At the HSE06 level, Sc$_{2}$Mn$_{3}$Fe (P6$_{3}$/mmc, No. 194) shows an electronic density of states near the Fermi level (within about 0.4 eV) of 0.618 states/eV per atom, a spin polarisation near the Fermi level of -24.63 % and a max. atomic spin moment m$_{s}$ of 2.648 Bohr magnetons.

At the HSE06 level, Ca$_{3}$MgC$_{6}$ (Pm, No. 6) shows a formation energy from the elements of -0.1 eV/atom.

At the PBEsol level, lead incorporated on the indium sublattice (next to 2 As and 2 P) in In$_{2}$Ga$_{5}$P$_{6}$As (P1, No. 1) (1-in-4 replacement) shows a substitution energy E$_{sub}$ of 1.5 eV.

At the PET-OMat-S (machine-learned potential) level, SrCaPdGa (Amm2, No. 38) shows a Hill shear modulus of 15.28 GPa, a VRH Young's modulus of 39.19 GPa, a polycrystalline Poisson's ratio ν (Hill average) of 0.283, a polycrystalline longitudinal sound velocity of 3.358 km/s, a transverse sound velocity v$_{t}$ of the polycrystalline aggregate of 1.848 km/s and a Θ$_{D}$ (elastic) of 201.5 K.

At the HISS level, the (100) surface of K$_{2}$CaSn$_{2}$S$_{4}$ (C2/m, No. 12) (19.5-Å-thick slab) shows a CBM depth below vacuum of 2.6 eV.

According to TM, NiAgAl$_{2}$ (P4/mmm, No. 123) has an electronic density of states near the Fermi level (within about 0.2 eV) of 0.249 states/eV per atom and an average electron speed at the Fermi level of 9.172 10⁵ m/s.

At the SevenNet-l3i5 (machine-learned potential) level, BaCoAuP (P4/nmm, No. 129) shows a bulk modulus K of 62 GPa.

According to PBEsol, Cd₂Zn₄STeSe₄ (Cm, no. 8) has a calculated band-gap energy of 0.6 eV.

According to mBEEF, the (101) surface of Cu$_{2}$P (P4/nmm, No. 129) (12.2-Å-thick slab) has an E$_{vac}$ − E$_{F}$ of 4.6 eV.

According to PBEsol, the (11$\bar{2}$0) surface of La$_{5}$NS$_{4}$ (R$\bar{3}$m, No. 166) (6.0-Å-thick slab) has a specific surface energy of 1.1 J m⁻².

At the r2SCAN level, the (11$\bar{2}$0) surface of ordered Mg$_{0.4}$Hg$_{0.2}$Zn$_{0.4}$Se (R3m, No. 160) (4.1-Å-thick slab) shows a valence band maximum below the vacuum level of 6.1 eV.

At the PBEsol level, cadmium incorporated on the indium sublattice in Ag$_{5}$InSn$_{2}$ (I4/mmm, No. 139) (1-in-4 replacement) shows an electronic density of states near the Fermi level (within about 0.4 eV) of 0.308 states/eV per atom.

At the HSE06 level, the (100) surface of GaB4As5 (Imm2) (5.2 Å film) shows a CBM depth below vacuum of 5.4 eV.

At the PBEsol level, Zr$_{2}$AlN (C2/m, No. 12) shows a Θ$_{D}$ (elastic) of 505.7 K.

According to PBEsol, a neutral Sn-on-Mg antisite (10-fold site) in Sr2Mg6Sn3 (P31m) (33-atom cell, from the pure elements) has an E$_{f}$ of -0.4 eV.

At the LDA level, gallium incorporated on the indium sublattice in MgCuInTe$_{3}$ (Cm, No. 8) (1-in-6 replacement) shows a substitution energy E$_{sub}$ of 0.0 eV.

At the r2SCAN+rVV10 level, cobalt incorporated on the silicon sublattice (6-fold site) in BaSi$_{4}$O$_{9}$ (P$\bar{6}$c2, No. 188) (1-in-8 replacement) shows a substitution energy E$_{sub}$ of 7.4 eV.

According to HSE06, a neutral Hf vacancy in a sheet of Ag2HfCl6 (36-atom cell) has a calculated maximum gap around the Fermi energy of 2.484 eV, a calculated electronic gap between occupied and empty levels of 0.321 eV, a total spin magnetic moment of the cell of 4 Bohr magnetons and a max. atomic spin moment m$_{s}$ of 0.346 Bohr magnetons.

According to BEEF-vdW, a (010)-oriented film of Sc$_{3}$RhGaAl$_{2}$Sn$_{2}$ (film thickness ca. 12 Å, Miller–Bravais indices {10-10} in the hexagonal parent, Mg substitution at the outermost Sc positions) has an electronic density of states near the Fermi level (within about 0.2 eV) of 0.451 states/eV per atom.

According to AM05, PdNiCu$_{2}$ (R$\bar{3}$m, No. 166) (remark: doubtful: it includes the strain energy of another functional's geometry) has a formation energy from the elements of 0.0 eV/atom.

At the r2SCAN level, a neutral vacancy on the bromine sublattice in Mo$_{3}$S$_{3}$Br (R$\bar{3}$, No. 148) (supercell of 28 atoms) shows an average outward displacement of the defect's nearest neighbors of 0.049 Å and a maximum atomic displacement in the host lattice of 0.056 Å.

According to HSE06, the point defect Cuᵢ× in NaSrRhF₆ (P312) (27-atom supercell, referenced to the pure elements) has an E$_{f}$ of 2.2 eV.

At the r2SCAN level, ordered Li$_{3}$As$_{0.5}$Sb$_{0.5}$ (P$\bar{6}$m2, No. 187) shows a directionally averaged hole effective mass (harmonic mean) of 0.438 mₑ.

At the HISS level, Cr2Pd4AgAu (I4/mmm) shows a calculated band-gap energy of 0.0 eV.

At the EV93 level, MnFeGe (P$\bar{6}$2m, No. 189) shows an electronic density of states near the Fermi level (within about 0.4 eV) of 0.720 states/eV per atom, a spin polarisation near the Fermi level of -31.36 % and a max. atomic spin moment m$_{s}$ of 3.051 Bohr magnetons.

According to HSE06, the (10$\bar{1}$0) surface of MnIr$_{3}$Al$_{2}$ (P$\bar{3}$m1, No. 164) (11.0-Å-thick slab) has an electronic density of states near the Fermi level (within about 0.2 eV) of 0.226 states/eV per atom, a spin polarisation near the Fermi level of 28.48 % and a max. atomic spin moment m$_{s}$ of 4.034 Bohr magnetons.

According to optPBE-vdW, neutral antisite sulfur on the germanium sublattice in Y$_{8}$Ge$_{3}$PS$_{4}$ (R$\bar{3}$m, No. 166) (supercell of 32 atoms) has an electronic density of states near the Fermi level (within about 0.4 eV) of 0.259 states/eV per atom.

At the PBEsol level, Nb3VMo2Si4 (Amm2) shows a formation energy from the elements of -0.6 eV/atom.

At the r2SCAN level, the (11$\bar{2}$0) surface of MgAlB$_{4}$ (P6/mmm, No. 191) (4.5-Å-thick slab) shows an average nearest-neighbour interatomic distance of 1.912 Å, a slab thickness between the outermost nuclei of 3.371 Å and a smallest interatomic separation of 1.646 Å.

At the HSE06 level, tantalum incorporated on the tungsten sublattice (site 1 of 2) in W$_{3}$O$_{8}$ (P2/c, No. 13) (doped with 8.33% tantalum) (remark: doubtful: the average over energy may be far from the value at the Fermi level itself, and can even change the other way) shows an electronic density of states near the Fermi level (within about 0.4 eV) of 0.247 states/eV per atom.

At the MS1 level, a sheet of TiS2 shows a calculated maximum gap around the Fermi energy of 0.506 eV and a calculated electronic gap between occupied and empty levels of 0.506 eV.

At the SevenNet-0 (machine-learned potential) level, TiCuAgF$_{8}$ (P3m1, No. 156) shows a maximum phonon frequency at Γ (simulation cell) of 617.0 cm-1.